RbLiRhF6 (P312), (11-20) surface, 5.3 Å film / r²SCAN / surface energy σ: 0.72 J/m2
Co3Ni2Ag (#187), (11-20)-oriented surface, 3.8-Å-thick slab / HISS (remark: doubtful: it includes the strain energy of another functional's geometry) / surface energy σ: 1.17 J/m2